Simulation summary

Ag2CaSiS3Se (P1) / optPBE-vdW / ΔE_f: -0.87 eV atom⁻¹
W2IrCuAl2 (F222) / DFT-PBEsol / ΔE_f: -0.10 eV atom⁻¹
VKF2Cl2 (P4/mmm) / r2SCAN-L / ΔE_f: -2.44 eV atom⁻¹
GaAlCa2O5 (Cm) / SCAN+rVV10 / ΔE_f: -3.05 eV atom⁻¹
Pb2SSe (I-42d) / r2SCAN+rVV10 / ΔE_f: -0.40 eV atom⁻¹
La3Ca (P-6m2) / r2SCAN-L / ΔE_f: 0.04 eV atom⁻¹
Sr2CuAg (P4/mmm) / DFT-PBEsol / ΔE_f: -0.06 eV atom⁻¹
ordered Rb0.25K0.5Na0.25Br (P2/m) / DFT-PBEsol / ΔE_f: -1.79 eV atom⁻¹